[DFT (LDA)] monoclinic ordered Zr0.5Ti0.5GeSi [C2], (100) facet, 6.6 Å slab: calculated energy gap = 0.00 eV
[DFT-PBE] rhombohedral ZnYPO [R-3m], (11-20) facet, 5.8 Å slab: calculated energy gap = 1.26 eV
[HSE06@PBE] rhombohedral ordered InGa0.5Al0.5O3 [R-3], (11-20) facet, 7.9 Å slab: calculated energy gap = 2.94 eV
[DFT-PBE] rhombohedral ordered Sc0.25Al0.5In0.25N [R-3m]: calculated energy gap = 1.55 eV
[HSE03] monoclinic ordered In0.6Al0.4P0.2As0.8 [Cm], (010) facet, 8.4 Å slab: calculated energy gap = 1.78 eV
[AM05] trigonal Al6As5P [P31m]: calculated energy gap = 1.70 eV
[DFT-PBE] Ga2NP [P3m1], (11-20) surface, 7.0 Å film: calculated energy gap = 1.16 eV
[RPBE] trigonal AlIn2P2As [P3m1], (11-20) facet, 8.2 Å slab: calculated energy gap = 1.35 eV